First-principles data

Pd7La3Ge4 [C2/m] by DFT (r2SCAN) → magnetic moment 0.00 μ_B/atom
InAu2Mg3 [Pmc21] by DFT (r2SCAN) → magnetic moment 0.00 μ_B/atom
SnZrO3 [I4/m] by DFT (r2SCAN) → magnetic moment 0.00 μ_B/atom
Ba3BiMg8(PO4)8 [P-1] by r2SCAN0 (remark: the magnetic order is undecided) → magnetic moment 0.02 μ_B/atom
Zn4Si2O7(OH)2·H2O [Imm2] by DFT (r2SCAN) → magnetic moment 0.00 μ_B/atom
V3Zr2Si4 [Pnma] by DFT (r2SCAN) → magnetic moment 0.00 μ_B/atom
PtTe [R-3m] by rev-vdW-DF2 → magnetic moment 0.00 μ_B/atom
Ba2SnAs2O8 [R-3m] by DFT (r2SCAN) → magnetic moment 0.00 μ_B/atom
Co2Fe7 [P-3m1] by DFT (r2SCAN) → magnetic moment 2.45 μ_B/atom
La2ZnTiO6 [P21/c] by r2SCAN+rVV10 → magnetic moment 0.00 μ_B/atom
Ba5SnTa36O96 [C2] by DFT (r2SCAN) → magnetic moment 0.00 μ_B/atom
Ca23ZnSn4O32 [Cmmm] by r2SCANh → magnetic moment 0.00 μ_B/atom
Rh2UO6 [P42/mnm] by DFT (r2SCAN) → magnetic moment 0.00 μ_B/atom
SrRh4Zn8 [I4/mmm] by DFT (r2SCAN) → magnetic moment 0.00 μ_B/atom
HgGeS [P21/m] by hybrid DFT (HSE06) → magnetic moment 0.00 μ_B/atom
SnLa3N2 [C2/m] by hybrid DFT (HSE06) (remark: the magnetic order is undecided) → magnetic moment 0.07 μ_B/atom